{"formula": "InAsF₆", "sg": "R3̄", "case": "(112̄0) facet, 15.2 Å film", "xc": "DFT-r2SCAN", "mean distance to the nearest neighbour [Å]": 1.878, "distance between the film's outermost nuclei [Å]": 13.79, "shortest distance between two atoms [Å]": 1.721}
{"formula": "L1₂-ordered Pt₃Ag", "case": "(311) facet, 3.6 Å film", "xc": "DFT-r2SCAN", "mean distance to the nearest neighbour [Å]": 2.643, "distance between the film's outermost nuclei [Å]": 3.133, "shortest distance between two atoms [Å]": 2.582}
{"formula": "Cd2Hg2STe3", "sg": "Cm", "case": "(010) surface, 9.0 Å film", "xc": "DFT-r2SCAN", "mean distance to the nearest neighbour [Å]": 2.645, "distance between the film's outermost nuclei [Å]": 7.495, "shortest distance between two atoms [Å]": 2.487}
{"formula": "NbTi₂C₃", "sg": "P3̄m1", "case": "(101̄0) facet, 13.3 Å film", "xc": "DFT-r2SCAN", "mean distance to the nearest neighbour [Å]": 2.102, "distance between the film's outermost nuclei [Å]": 12.22, "shortest distance between two atoms [Å]": 1.996}
{"formula": "TlAlMo₂O₈", "sg": "P3̄m1", "case": "(101̄0) facet, 4.8 Å film", "xc": "DFT-r2SCAN", "mean distance to the nearest neighbour [Å]": 1.788, "distance between the film's outermost nuclei [Å]": 3.619, "shortest distance between two atoms [Å]": 1.708}
{"formula": "NdFe₂Si₂", "sg": "I4/mmm", "case": "(101) facet, 7.3 Å film", "xc": "DFT-PBEsol", "mean distance to the nearest neighbour [Å]": 2.292, "distance between the film's outermost nuclei [Å]": 6.478, "shortest distance between two atoms [Å]": 2.193}
{"formula": "NbVN₂", "sg": "Imm2", "case": "(100) facet, 7.1 Å film", "xc": "DFT-PBEsol", "mean distance to the nearest neighbour [Å]": 2.042, "distance between the film's outermost nuclei [Å]": 5.651, "shortest distance between two atoms [Å]": 1.949}
{"formula": "VPtSe₃Te", "sg": "Pm", "case": "sheet, 1 layer", "xc": "r2SCAN+D3(BJ)", "mean distance to the nearest neighbour [Å]": 2.484, "height between the outermost atoms [Å]": 3.315, "lattice constant a [Å]": 3.650, "lattice constant b [Å]": 6.013}
{"formula": "VCr₂Mn", "sg": "F4̄3m", "case": "(110) facet, 4.0 Å film", "xc": "DFT-r2SCAN", "remark": "doubtful", "mean distance to the nearest neighbour [Å]": 2.548, "distance between the film's outermost nuclei [Å]": 2.276}
{"formula": "ScPdCuSn", "sg": "F4̄3m", "case": "(110) facet, 9.1 Å film", "xc": "DFT-r2SCAN", "mean distance to the nearest neighbour [Å]": 2.700, "distance between the film's outermost nuclei [Å]": 7.878, "shortest distance between two atoms [Å]": 2.675}
{"formula": "BaZnSn2", "sg": "Cmcm", "case": "(001) surface, 7.1 Å film", "xc": "DFT-r2SCAN", "mean distance to the nearest neighbour [Å]": 2.969, "distance between the film's outermost nuclei [Å]": 5.117, "shortest distance between two atoms [Å]": 2.693}
{"formula": "Sc₃C", "sg": "R3̄m", "case": "(112̄0) facet, 9.8 Å film", "xc": "DFT-r2SCAN", "mean distance to the nearest neighbour [Å]": 2.394, "distance between the film's outermost nuclei [Å]": 8.194, "shortest distance between two atoms [Å]": 2.107}
{"formula": "Ba8Au2P", "sg": "C2/m", "case": "(100) surface, 19.9 Å film", "xc": "DFT-PBEsol", "mean distance to the nearest neighbour [Å]": 3.126, "distance between the film's outermost nuclei [Å]": 17.78, "shortest distance between two atoms [Å]": 2.973}
{"formula": "Zr2O", "sg": "P42/mnm", "case": "(001) surface, 9.8 Å film", "xc": "DFT-r2SCAN", "mean distance to the nearest neighbour [Å]": 2.164, "distance between the film's outermost nuclei [Å]": 8.136, "shortest distance between two atoms [Å]": 2.069}
{"formula": "SrFeB", "sg": "P4/nmm", "case": "(100) facet, 5.5 Å film", "xc": "DFT-PBEsol", "mean distance to the nearest neighbour [Å]": 2.256, "distance between the film's outermost nuclei [Å]": 3.924, "shortest distance between two atoms [Å]": 1.916}
{"formula": "Sc₄RhInGa₂", "sg": "R3̄m", "case": "(101̄0) facet, 4.1 Å film", "xc": "DFT-r2SCAN", "mean distance to the nearest neighbour [Å]": 2.717, "distance between the film's outermost nuclei [Å]": 3.523, "shortest distance between two atoms [Å]": 2.381}